DFT results

r2SCAN meta-GGA run on tetragonal AgTaO3 (remark: has imaginary modes) finished: most imaginary phonon frequency = -69 cm-1, ω_max = 936 cm-1
r2SCAN meta-GGA run on Ca2VN3 (space group Cmc21) (remark: has imaginary modes) finished: most imaginary phonon frequency = -51 cm-1, ω_max = 887 cm-1, highest LO phonon frequency at Γ = 887 cm-1
r2SCAN+rVV10 run on vacancy-ordered double perovskite Rb2PdI6 (remark: has imaginary modes) finished: most imaginary phonon frequency = -14 cm-1
r2SCAN+rVV10 run on In3GaTe4 (space group I-42m) (remark: has imaginary modes) finished: most imaginary phonon frequency = -39 cm-1
r2SCAN+rVV10 run on InAlP2S8 (space group P222) (remark: has imaginary modes) finished: most imaginary phonon frequency = -12 cm-1, ω_max = 599 cm-1, highest LO phonon frequency at Γ = 599 cm-1
r2SCAN meta-GGA run on Ni2CuSn (space group Fm-3m) (remark: has imaginary modes) finished: most imaginary phonon frequency = -23 cm-1, ω_max = 244 cm-1
r2SCAN+rVV10 run on Ca2AgScTe4 (space group P2/m) (remark: has imaginary modes) finished: most imaginary phonon frequency = -9 cm-1, ω_max = 244 cm-1, highest LO phonon frequency at Γ = 244 cm-1
r2SCAN meta-GGA run on Ag2Bi2SeS3 (space group Imm2) (remark: has imaginary modes) finished: most imaginary phonon frequency = -110 cm-1, ω_max = 282 cm-1, highest LO phonon frequency at Γ = 229 cm-1
r2SCAN+rVV10 run on SrPd2F6 (space group C2/m) (remark: has imaginary modes) finished: most imaginary phonon frequency = -34 cm-1, ω_max = 606 cm-1, highest LO phonon frequency at Γ = 606 cm-1
r2SCAN+rVV10 run on CuZn2SbSe4 (space group I-42m) (remark: has imaginary modes) finished: most imaginary phonon frequency = -33 cm-1, ω_max = 221 cm-1, highest LO phonon frequency at Γ = 221 cm-1
r2SCAN meta-GGA run on MgTiWO6 (space group P-31c) (remark: has imaginary modes) finished: most imaginary phonon frequency = -112 cm-1, ω_max = 814 cm-1
r2SCAN meta-GGA run on palmierite-type Ba3Nb2O8 (remark: has imaginary modes) finished: most imaginary phonon frequency = -47 cm-1, ω_max = 874 cm-1, highest LO phonon frequency at Γ = 874 cm-1